Calculated properties

Q: What does RPBE//r²SCAN+rVV10 give for the reaction O-H* + O-SiMe2(NMe2)* → (O)2SiMe2* + HNMe2 (later ligand exchange; following O-H* + SiMe2(NMe2)2 → O-SiMe2(NMe2)* + HNMe2; the grafted Si is bonded to one O of the surface) on amorphous InGaZnO<sub>4</sub> with 6.9 OH/nm² (cell cross-section 1.16 nm² parallel to the surface) (remark: r2SCAN+rVV10 missed its lab check on barriers; a higher saddle may lie on the way; may be largely strain; one patch of a glass that a learned potential made; the saddle covers only part of the step)?
A: The activation barrier is 1.48 eV.

Task: estimate the RPBE//r²SCAN+rVV10 result for the removal of one surface atom as AlBr3(g) on initially bare AlN(10-10), after adsorbing 4.3 HBr per nm² (0.93 nm² cell) (remark: not checked against measurements; an upper bound).
Answer: removal energy (at the easiest site found, with any ligands taken from the surface) 5.41 eV

Q: What does optB88-vdW//r²SCAN+rVV10 give for the reaction Mo(PhEt)2 → C16H19Mo* + H* (by C-H scission; Mo(PhEt)2 = bis(ethylbenzene)molybdenum) at a full inhibitor layer of 3-hexyne (bound by hexyne → C6H9* + ½ H2; 3.4 per nm²) on bare W(110) slab (cell footprint 1.48 nm²) (remark: not checked against measurements; a structure isn't fully relaxed)?
A: The transition-state energy (relative to the separated reactants) is 1.13 eV, the shift of the transition-state energy by the inhibitor (inhibited less uninhibited surface, each at its best site) is 4.02 eV and the reaction energy (from the separated reactants to the adsorbed products) is 0.58 eV.

Q: What does RPBE//r²SCAN+rVV10 give for the reaction SiH4(g) + Cl* → SiH3* + HCl(g) (exchange with a surface group; the two bonds swap partners) at a surface Si atom on Cl/Si(001)-(2×1) (cell cross-section 2.36 nm² parallel to the surface) (remark: not checked against measurements)?
A: The adsorption energy before reaction (negative if bound) is 0.12 eV.

Task: estimate the ωB97M-V//r²SCAN+rVV10 result for the reaction Al* + Ga(CH3)3(g) → [1 Ga in Al's place]* + Al(CH3)3(g) at a top Al atom (originally bonded to 3 O) on amorphous Al<sub>2</sub>O<sub>3</sub> at zero adsorbate coverage (simulation cell with a 1.11 nm² cross-section parallel to the surface) (remark: not checked against measurements; one patch of a glass that a learned potential made).
Answer: reaction energy of the conversion 2.19 eV

Q: What does HSE give for the in-plane V_S–V_S complex in freestanding single-layer 2H-MoS<sub>2</sub> (remark: such values missed their lab check)?
A: The transition level above valence band (-1/-2) is 2.56 eV, the transition level below conduction band (-1/-2) is -0.33 eV and the transition level relative to the vacuum level (-1/-2) is -3.82 eV.

Task: estimate the r²SCAN+rVV10//rev-vdW-DF2 result for the dissociation of adsorbed BO into adsorbed B and O on the Al-terminated γ-TiAl(110) surface (remark: the same calculation in rev-vdW-DF2 missed its lab check; the slab's lower magnetic state isn't used).
Answer: activation barrier from the adsorbed reactant 0.97 eV

Q: What does r²SCAN+rVV10//rev-vdW-DF2 give for the reaction CoCl* → Co* + Cl* on Si-terminated CoSi2(111) precovered with 16.1 Si per nm² (1.12 nm² of surface per periodic cell) (remark: the same calculation in rev-vdW-DF2 missed its lab check on clean surfaces' barriers)?
A: The activation barrier from the adsorbed reactant is 0.36 eV, the reverse activation barrier from the separately adsorbed products is 0.33 eV and the energy of the transition state less that on the clean surface, both relative to the gas is 0.51 eV.

Q: What does HSE give for interstitial H in amorphous In-Sn-Zn oxide (In:Sn:Zn = 3:1:2) (145-atom sample no. 4) (remark: a learned potential made the glass; the activation energy is too high, to judge by measurements)?
A: The long-range migration barrier from the deepest site (charge +1) is 1.13 eV.

Task: estimate the r²SCAN ΔSCF on HSE06 geometries result for an Al atom (bonded to 4 O at 1.75 to 1.84 Å; 2.3 Å from the defect's centre; 0.7 Å into the amorphous Al2O3 from the interface) at an O vacancy (charge 0; 0.4 Å into the amorphous Al2O3 from the interface) in a stack of Al<sub>2</sub>O<sub>3</sub> on InGaZnO<sub>4</sub> (both amorphous) (remark: atoms' shifts narrowly missed their lab check; one small model of the interface; includes a wider rearrangement of the stack; the frozen core made Al's shifts 12% off in test molecules).
Answer: core-level Al 2p binding-energy shift (relative to the same atom without the defect) -0.25 eV

Q: What does rev-vdW-DF2 give for the surface dissociation step AlI<sub>4</sub>* + * → AlI<sub>3</sub>* + I* on Al/Sc-terminated Al<sub>3</sub>Sc(111) (remark: this method missed its lab check; further bonds break past the saddle)?
A: The activation barrier from the adsorbed reactant is 0.17 eV.

Q: What does r²SCAN give for cobalt at an interstitial site in HZO (Pc, No. 7) (ordered phase of the alloy, lowest-energy point on the hopping path) (remark: a rival form or path lies close; the supercell may bias an open shell's anisotropy; not checked against measurements)?
A: The lowest principal value of the elastic dipole (positive if it expands the crystal) (charge +3, Fermi level at the valence band top) is 11.9 eV, the middle principal value of the elastic dipole (positive if it expands the crystal) (charge +3, Fermi level at the valence band top) is 14.7 eV and the highest principal value of the elastic dipole (positive if it expands the crystal) (charge +3, Fermi level at the valence band top) is 35.4 eV.